Simulation summary

bond scission CH<sub>3</sub>CH(CH<sub>3</sub>)OH* → CH<sub>3</sub>CH(CH<sub>3</sub>)O* + H* on Mo(110) bearing 1.1 coadsorbed toluene per nm², A = 1.75 nm²
functional: harmonic transition-state theory on r2SCAN+rVV10//rev-vdW-DF2
remark: the same calculation in rev-vdW-DF2 missed its lab check on clean surfaces' barriers; any barrier to entering the layer is left out; may be too fast, as any rise to the separated fragments isn't counted
log10 of the reactive sticking coefficient at 300 °C, neglecting site blocking by the layer: 0.0

elementary step HCOOH* → COOH* + H* on CH<sub>2</sub>CHCH<sub>2</sub>-covered Ir(111) with 2.9 preadsorbed CH<sub>2</sub>CHCH<sub>2</sub> per nm², A = 1.03 nm²
functional: harmonic transition-state theory on optB88-vdW//rev-vdW-DF2
remark: the same calculation in rev-vdW-DF2 missed its lab check on clean surfaces' barriers; any barrier to entering the layer is left out
log10 of the reactive sticking coefficient at 300 °C, neglecting site blocking by the layer: -5.4

elementary step HCOOH* → CHOH* + O* on CH<sub>3</sub>-covered Ru(0001) with 5.9 preadsorbed CH<sub>3</sub> per nm², A = 1.02 nm²
functional: harmonic transition-state theory on RPBE//rev-vdW-DF2
remark: any barrier to entering the layer is left out
log10 of the reactive sticking coefficient at 300 °C, neglecting site blocking by the layer: -15.7

elementary step Al(CH<sub>3</sub>)<sub>3</sub>* → Al(CH<sub>3</sub>)<sub>2</sub>* + CH<sub>3</sub>* on Rh(111) at an Cl precoverage of 6.0 nm⁻², A = 1.01 nm²
functional: harmonic transition-state theory on optB88-vdW//rev-vdW-DF2
remark: the same calculation in rev-vdW-DF2 missed its lab check on clean surfaces' barriers; the layer rearranges into a higher form than its reference, and a lower one may exist; any barrier to entering the layer is left out; may be too fast, as any rise to the separated fragments isn't counted
log10 of the reactive sticking coefficient at 300 °C, neglecting site blocking by the layer: 0.0

the reaction SiH3N(CH3)2* → N(CH3)2* + SiH3* on Si-terminated CoSi2(111) precovered with 3.6 CO per nm², 1.12 nm² cell
functional: harmonic transition-state theory on r2SCAN+rVV10//rev-vdW-DF2
remark: the same calculation in rev-vdW-DF2 missed its lab check on clean surfaces' barriers; a lower path may have been missed; any barrier to entering the layer is left out; may be too fast, as any rise to the separated fragments isn't counted
log10 of the reactive sticking coefficient at 300 °C, neglecting site blocking by the layer: -3.1

reaction Ru(acac)2(CO)2* → Ru(acac)2(CO)* + CO* on Al-terminated RuAl(100) precovered with 14.9 Al per nm², 1.61 nm² cell, acac: acetylacetonate
functional: harmonic transition-state theory on r2SCAN+rVV10//rev-vdW-DF2
remark: the same calculation in rev-vdW-DF2 missed its lab check on clean surfaces' barriers; the layer is metastable; may be too fast, as any rise to the separated fragments isn't counted
log10 of the probability of reaction per surface impingement from the gas at 300 °C: -1.5

the reaction Mo(C6H6)2* → Mo(cyclo[CCHCHCHCHCH])(C6H6)* + H* on Si-terminated Mo3Si(110)
functional: harmonic transition-state theory on rev-vdW-DF2
remark: this method missed its lab check on barriers; the barrier may be too low, as DFT didn't follow the whole path
log10 of the probability of reaction per surface impingement from the gas at 300 °C: -0.9

the reaction NiCp(NO)* → Ni(NO)* + (Cp)* on Ni-terminated δ-Ni2Si(100) (axes b < a < c) precovered with 7.6 H per nm², 1.05 nm² cell
functional: harmonic transition-state theory on RPBE//rev-vdW-DF2
remark: the barrier may be too high, as the path starts above the reactants' lowest state; the layer rearranges into a higher form than its reference, and a lower one may exist; may be too fast, as any rise to the separated fragments isn't counted
log10 of the reactive sticking coefficient at 300 °C, neglecting site blocking by the layer: -14.1

the reaction Al(C2H5)3* → Al(C2H5)2* + C2H5* on Al/Ir-terminated IrAl(110) precovered with 2.9 PF3 per nm², 1.02 nm² cell
functional: harmonic transition-state theory on RPBE//rev-vdW-DF2
remark: the barrier may be far too high, as the path may not begin at the reactant's lowest pose; the saddle has no imaginary mode on a rigid slab; may be too fast, as any rise to the separated fragments isn't counted
log10 of the reactive sticking coefficient at 300 °C, neglecting site blocking by the layer: -20.5

the reaction AlI3* → AlI2* + I* on Al-terminated Al3Ti(110) precovered with 15.0 F per nm², 1.4 nm² cell
functional: harmonic transition-state theory on r2SCAN+rVV10//rev-vdW-DF2
remark: the same calculation in rev-vdW-DF2 missed its lab check on clean surfaces' barriers; the layer has a lower arrangement that the search missed; the surface itself rearranges; the layer rearranges into a higher form than its reference, and a lower one may exist; may include a further rebuilding of the surface; any barrier to entering the layer is left out; only an estimate, as no saddle converged; may be too fast, as any rise to the separated fragments isn't counted
log10 of the reactive sticking coefficient at 300 °C, neglecting site blocking by the layer: -5.8